| Formula | Case | Theory | Remark | Axial ¹⁹³Ir hyperfine coupling b (A∥ = a + 2b) [MHz] |
|---|---|---|---|---|
| 4H-SiC | Ir incorporated on the Si sublattice, 4H polytype, charge 0, spin 1/2, on the hexagonal site of Si, about Cs symmetry, nucleus: Ir with 4 C at 1.99 to 2.05 Å, part of the defect and with the most spin | HSE | transition-metal guests' couplings missed their lab check; the orbital term is left out, and may be large; the isotropic part lacks core polarization; in a test radical the isotropic part was over 25% off the all-electron value | 27.9 |
| β-Si₃N₄ | interstitial Ir atom, charge -2, spin 1/2, about C3h symmetry, nucleus: Ir with 3 Si at 2.45 Å and 3 N at 2.57 Å, part of the defect and with the most spin | r2SCAN on HSE06 geometries | transition-metal guests' couplings missed their lab check; this charge is never the stable one; the orbital term is left out, and may be large; the isotropic part lacks core polarization; in a test radical the isotropic part was over 25% off the all-electron value | -3.56 |